First-principles data

| Crystal | System | Method | Remark | Quadrupole coupling C_Q of ¹⁷O [MHz] | Field-gradient asymmetry η |
|---|---|---|---|---|---|
| underdense amorphous InGaZnO4 of density 5.53 g/cm³ | O atom (bonded to 2 In and 1 Ga; 3.23 Å from the defect) at interstitial H (charge -1; as a hydroxyl; nearest metals In at 2.5 Å, In at 2.7 Å, Ga at 2.9 Å, In at 3.0 Å and Ga at 3.0 Å) | DFT-r2SCAN | such values missed their lab check; a learned potential made the glass; it may ionize in a larger cell; metals trap two of the electrons, and in HSE06 such forms are almost never as stable as charge +1 | 5.13 | 0.34 |